Computed values

[vdW-DF-cx] tetragonal SbOBr [P4/nmm, no. 129], ε_biax = +3% in the (001) plane (remark: doubtful: it relaxed to a cell whose proportions differ from the given one's by over 8%): theoretical smallest direct gap = 1.383 eV
[GW (G0W0@HSE06)] monoclinic Ba2GeSe2S2 [P21/m, no. 11], lattice parameters set to Ba2SiSe2S2 values: theoretical smallest direct gap = 3.504 eV
[r2SCAN0] monoclinic GaAl2Cu3Se6 [C2, no. 5]: theoretical smallest direct gap = 2.546 eV
[PBEsol] 2H-SiGe: theoretical smallest direct gap = 0.411 eV